Simulation summary

Q: What does DD-r2SCANH with spin-orbit coupling give for LiCuMg3S4 (R3m)?
A: The minimum direct energy gap less the fundamental gap with the dielectric-dependent hybrid DD-r²SCANH is 0.30 eV.